Simulation summary

Ge2SSe, neutral germanium vacancy defect (v_Ge) (5-fold site) in a sheet, 36 atoms/cell by GGA-PBEsol -> WF 4.76 eV
TaS2, 2D form by GGA-PBEsol -> WF 5.16 eV
(11-20)-oriented WC-type NbN surface, t_film = 5.9 Å by DFT-LDA -> WF 4.29 eV; vs experiment: NbN (phase not stated): work function 3.92 eV
GeBiSbSe4 (space group R3m), sheet, 1 layer by rev-vdW-DF2 (remark: doubtful) -> WF 5.85 eV
CaSiGe (space group R3m), (11-20) surface, 7.8 Å film by GGA-PBEsol -> WF 3.21 eV
MnPtTe2 (space group P-3m1), (10-10) surface, 14.8 Å film by GGA-PBE -> WF 4.65 eV
Ta2NbC3 (space group P-3m1), (10-10) surface, 5.4 Å film by GGA-PBE -> WF 3.97 eV
(010)-oriented orthorhombic Ni2GeSi surface (space group Pmc2_1), t_film = 17.0 Å by GGA-PBEsol -> WF 4.43 eV
(100)-oriented orthorhombic Mo2CSi surface (space group Pmn2_1), t_film = 8.9 Å by r²SCAN -> WF 4.44 eV
(010)-oriented orthorhombic HfTiSi4 surface (space group Amm2), t_film = 3.6 Å by GGA-PBE -> WF 4.52 eV
TiSi2, (001) film, about 9 Å thick, with Ta for the outermost Ti by GGA-PBEsol -> WF 4.25 eV
(010)-oriented orthorhombic VMnAlB2 surface (space group Amm2), t_film = 8.7 Å by GGA-PBEsol (remark: doubtful) -> WF 4.42 eV